Computed values

wet-etch step in which HF2⁻(aq) cleaves the Si-Si bond of SiH3-SiH3 (cluster model of Si), 2 additional explicit water molecules, 1 M etchant, associative pathway, not the lowest path found | DLPNO-CCSD(T)/CBS//B3LYP-D4 plus ωB97M-V/SMD solvation (remark: this method missed its lab check) | Δ‡G at 25 °C (greatest increase from the reactants or any preceding local minimum) 105.9 kJ mol⁻¹
breaking of the Ge-Si bond in a cluster model of SiGe, Ge(SiH3)2(OH)-SiH3, on reaction with NH2O⁻ in the aqueous phase, 3 additional explicit H₂O, etchant at 1 mol L⁻¹, associative reaction path | ωB97M-V/SMD//B3LYP-D4 (remark: this method missed its lab check; ωB97M-V's barriers for Ge and SiGe are far above those from measured etch rates) | Δ‡G at 25 °C (greatest increase from the reactants or any preceding local minimum) 85.0 kJ mol⁻¹ | decadic logarithm of the Eyring–Polanyi rate per bond in s⁻¹ at 25 °C with etchant at 1 mol dm⁻³ -2.1 | log10 k_Eyring (second order, per bond, k in L mol⁻¹ s⁻¹, dilute limit, 25 °C) -2.1